When hexagonal Mg3La3Tl2Ga (space group P-6, hexagonal) is calculated with GGA-PBEsol (remark: doubtful: it includes the strain energy of another functional's geometry), the ΔE_mix vs. P-62m MgLaTl and P-62m MgLaGa is -0.908 meV atom⁻¹.